Calculated properties

compound, symmetry, case, theory, remark, result
beta-Ga2O3, #12, "point defect As(Ga), octahedral Ga site, +2 charge state", HSE06, -, distance from As to each of its 5th through 6th closest O neighbors 1.90 Å; As–O stretching force constant for the 5th to 6th nearest O atoms 3.9 eV/Å²
m-ZrO2, -, "point defect As(Zr), defect charge of -1", HSE06, -, distance between As and its nearest O neighbour 1.82 Å; As–O stretching force constant for the nearest O atom 11.2 eV/Å²; d(As–O) for the 2nd closest O atom 1.84 Å; bond-stretching force constant between arsenic and its 2nd closest oxygen atom 10.9 eV/Å²; distance between As and its 3rd closest O neighbor 1.87 Å; As–O bond-stretching force constant k (3rd closest O atom) 9.7 eV/Å²
α-Al2O3, -, "point defect As(O), charge state +5, As relaxed off-center, resembling an interstitial–vacancy pair", HSE06, its small supercell probably lowers the symmetry, interatomic distance from As to each of its 2 nearest O among the neighbours of As and of its original site 1.70 Å; interatomic distance from As to each of its 2 nearest Al among the neighbours of As and of its original site 2.84 Å; As–Al distance for the 3rd nearest Al atom among the neighbors of As and of its initial site 2.96 Å; distance r(As–Al) to the 4th nearest Al (counting atoms neighbouring As or its site before relaxation) 2.97 Å